First-principles data

Compound; System; Functional; Average interatomic distance in the bonds that stretch [Å]
hydroxylated (101) face of α-cristobalite SiO2 with 4.9 OH nm⁻² present as single silanols; band of the symmetric C-H stretch of CH3 bonded to Si (3 modes per cell) at the reacting site before the step O-SiMe3* + SiH(NMe2)3 → O-SiH(NMe2)2* + SiMe3(NMe2) (earlier: SiMe3(NMe2) binds at O-H and loses NMe2 as HNMe2), in-plane cell area of 1.6 nm²; GGA-PBEsol; 1.104